Calculated properties

We ran DFT (r2SCAN) on a Zn atom (neighbours O at 1.90, 1.94, 2.02, 2.30 and 2.39 Å; nearest metal In at 2.80 Å; 2.41 Å from the defect) at an O vacancy (charge +2; the missing O was bonded to 1 In, 1 Ga and 1 Zn; nearest metals In at 2.4 Å, Zn at 2.4 Å, Ga at 3.2 Å, Ga at 3.3 Å and In at 3.4 Å) in amorphous indium gallium zinc oxide with an atomic ratio of In:Ga:Zn = 1:3:2 (remark: such values missed their lab check; a learned potential made the glass; includes a lasting rearrangement of the glass) and found that its zinc-67 quadrupolar coupling C_Q is 43.1 MHz and its electric field gradient asymmetry parameter is 0.67.

We ran ωB97M-V//ωB97X-D3(BJ) on the gas-phase dissociation SiH3(CH2tBu) → SiH2(CH2tBu) + H (remark: not checked against measurements) and found that its bond dissociation energy at 0 K is 3.94 eV.

We ran scalar-relativistic MP2 on a free pair of neutral sulfur and osmium atoms (lowest electronic state found, head-on collision, vs. center-of-mass energy) (remark: not checked against measurements; lacks spin-orbit coupling, which matters here; far from CCSD(T), as second order isn't enough) and found that its closest-approach distance at 10 eV is 1.431 Å.

When boron nitride [#216] (sheared along [-1-12] on (111), cell otherwise free to relax) is calculated with DFT (r2SCAN), the E$_{strain}$ at shear strain γ = 21% is 320.2 meV/atom, the E$_{strain}$ at shear strain γ = 23.2% is 390.7 meV/atom, the E$_{strain}$ at shear strain γ = 24% is 416.9 meV/atom, the E$_{strain}$ at shear strain γ = 24.5% is 434.1 meV/atom and the E$_{strain}$ at shear strain γ = 24.9% is 449.5 meV/atom.